{"compound": "clean (110) facet of W", "system": "reaction Ta(NMe2)5 → Ta(NMe2)4* + NMe2* (Ta(NMe2)5 = pentakis(dimethylamido)tantalum) at a full inhibitor layer of butanethiol (bound by BuSH → C4H9* + S* + ½ H2; 2.7 per nm²), 10 Pa gas pressure, 1.48 nm² cell", "method": "transition-state theory on optB88-vdW//r2SCAN+rVV10", "remark": "not checked against measurements; a product has no bond to the surface, and might desorb; an unconfirmed saddle; the inhibitors move aside, over an unknown barrier; the product can fall back, so it assumes a further step that takes 1 s; with estimated vibrations", "log10 of the net turnover frequency in s⁻¹ at 150 °C, neglecting competing reactions": -15.1, "log10 of the net turnover frequency in s⁻¹ at 250 °C, neglecting competing reactions": -15.7, "log10 of the net turnover frequency in s⁻¹ at 350 °C, neglecting competing reactions": -16.1}
{"compound": "amorphous SiO2 with 4.1 OH per nm²", "system": "reaction O-H* + MoO2Cl2 → O-MoO2Cl* + HCl at a full inhibitor layer of pyridine (bound by pyridine → pyridine*; 2.1 per nm²), 1.45 nm² cell, gas at 10 Pa", "method": "transition-state theory on optB88-vdW//r2SCAN+rVV10", "remark": "not checked against measurements; one patch of a glass that a learned potential made; the slab has a lower form; with estimated vibrations", "log10 of the net turnover frequency in s⁻¹ at 250 °C, neglecting competing reactions": 1.0, "log10 of the net turnover frequency in s⁻¹ at 400 °C, neglecting competing reactions": 0.7, "log10 of the net turnover frequency in s⁻¹ at 550 °C, neglecting competing reactions": 0.6}
{"compound": "amorphous Si3N4 surface with 4.3 NH2 nm⁻² and 4.3 NH nm⁻²", "system": "reaction [CH3O3S]* + HfCp(NMe2)3 → NMe2* + [CH3O3S]Hf(C5H5)(NMe2)2 (HfCp(NMe2)3 = (cyclopentadienyl)tris(dimethylamido)hafnium) at a full inhibitor layer of methanesulfonic acid (bound by MeSO3H + NH2* → CH3SO3* + NH3; 3.4 per nm²), less one molecule per cell,, 10 Pa gas pressure, 1.16 nm² cell", "method": "transition-state theory on ωB97M-V//r2SCAN+rVV10", "remark": "not checked against measurements; a higher saddle may lie on the way; an unconfirmed saddle; its edge-sharing tetrahedra may be unusually reactive; one patch of a glass that a learned potential made; the slab has a lower form; with estimated vibrations", "log10 of the net turnover frequency in s⁻¹ at 150 °C, neglecting competing reactions": -28.8, "log10 of the net turnover frequency in s⁻¹ at 250 °C, neglecting competing reactions": -24.2, "log10 of the net turnover frequency in s⁻¹ at 350 °C, neglecting competing reactions": -21.0}
{"compound": "amorphous HfO2 film surface with an areal OH density of 6.7/nm²", "system": "reaction Hf(NMe2)4 → HfC8H24N4(H)* (in which the surface's O-H bond parts, with what it took from the surface in brackets; Hf(NMe2)4 = tetrakis(dimethylamido)hafnium) at a full inhibitor layer of acetylacetone (enol) (bound by Hacac + OH* → C5H7O2* + H2O; 3.3 per nm²), 10 Pa gas pressure, 1.19 nm² cell", "method": "transition-state theory on r2SCAN+rVV10", "remark": "not checked against measurements; one patch of a glass that a learned potential made; the product can fall back, so it assumes a further step that takes 1 s; with estimated vibrations", "log10 of the net turnover frequency in s⁻¹ at 150 °C, neglecting competing reactions": -16.7, "log10 of the net turnover frequency in s⁻¹ at 250 °C, neglecting competing reactions": -17.5, "log10 of the net turnover frequency in s⁻¹ at 350 °C, neglecting competing reactions": -18.0}
{"compound": "bare Mo(110)", "system": "reaction Mo(CO)6 → Mo(CO)5* + CO* at a full inhibitor layer of ethanethiol (bound by EtSH → C2H5S* + ½ H2; 5.9 per nm²), less one molecule per cell,, 1.54 nm² cell, gas at 10 Pa", "method": "transition-state theory on rev-vdW-DF2//r2SCAN+rVV10", "remark": "not checked against measurements; from a constrained structure, not a true saddle; the inhibitors move aside, over an unknown barrier; the top may be a constrained point on the way into the layer; with estimated vibrations", "log10 of the net turnover frequency in s⁻¹ at 150 °C, neglecting competing reactions": -17.1, "log10 of the net turnover frequency in s⁻¹ at 250 °C, neglecting competing reactions": -14.2, "log10 of the net turnover frequency in s⁻¹ at 350 °C, neglecting competing reactions": -12.1}
{"compound": "bare TiN(100) slab", "system": "reaction [C4H9S]* + Mo(C6H6)2 → [C4H9S]Mo(C6H6)* + C6H6 at a full inhibitor layer of butanethiol (bound by BuSH → C4H9S* + ½ H2; 5.6 per nm²), 10 Pa gas pressure, 1.78 nm² cell", "method": "transition-state theory on r2SCAN+rVV10", "remark": "not checked against measurements; a structure isn't fully relaxed; from a constrained structure, not a true saddle; its electronic state is in doubt; the final products' energy is unknown; the reference layer relaxed to a lower form; with estimated vibrations", "log10 of the net turnover frequency in s⁻¹ at 150 °C, neglecting competing reactions": -62.3, "log10 of the net turnover frequency in s⁻¹ at 250 °C, neglecting competing reactions": -50.4, "log10 of the net turnover frequency in s⁻¹ at 350 °C, neglecting competing reactions": -42.2}
{"compound": "clean (111) facet of Cu", "system": "reaction [C6H6N]* + Hf(MeCp)2Me(OMe) → Me* + [C6H6N]Hf(MeCp)2(OMe) (Hf(MeCp)2Me(OMe) = methoxo(methyl)bis(methylcyclopentadienyl)hafnium) at a full inhibitor layer of aniline (bound by aniline → C6H6N* + ½ H2; 5.4 per nm²), less one molecule per cell,, 10 Pa gas pressure, 1.48 nm² cell", "method": "transition-state theory on r2SCAN+rVV10", "remark": "not checked against measurements; a higher saddle may lie on the way; a surface atom is drawn up, over an unknown barrier; an inhibitor lifts off the surface, over an unknown barrier; from a constrained structure, not a true saddle; the separated products may be too high; with estimated vibrations", "log10 of the net turnover frequency in s⁻¹ at 150 °C, neglecting competing reactions": -20.0, "log10 of the net turnover frequency in s⁻¹ at 250 °C, neglecting competing reactions": -16.6, "log10 of the net turnover frequency in s⁻¹ at 350 °C, neglecting competing reactions": -14.5}
{"compound": "clean (0001) facet of Ru", "system": "reaction [C4H10O3P]H* + Ru(EtCp)(dmpd) → [C4H10O3P]Ru(EtCp)* + Hdmpd (Ru(EtCp)(dmpd) = (2,4-dimethylpentadienyl)(ethylcyclopentadienyl)ruthenium) at a full inhibitor layer of butylphosphonic acid (bound by BuPO3H2 → PC4H10O3* + ½ H2; 5.7 per nm²), less one molecule per cell,, 10 Pa gas pressure, 1.57 nm² cell", "method": "transition-state theory on optB88-vdW//r2SCAN+rVV10", "remark": "not checked against measurements; from a constrained structure, not a true saddle; the final products' energy is unknown; the reference layer relaxed to a lower form; with estimated vibrations", "log10 of the net turnover frequency in s⁻¹ at 150 °C, neglecting competing reactions": -40.1, "log10 of the net turnover frequency in s⁻¹ at 250 °C, neglecting competing reactions": -32.7, "log10 of the net turnover frequency in s⁻¹ at 350 °C, neglecting competing reactions": -27.6}